Crystal, System, Theory, Ionisation energy [eV]
ordered Mg0.5Cd0.5Br2, 2D sheet, HSE03, 7.82
HfW2S3Se3, 2D sheet, DFT (PBE), 5.62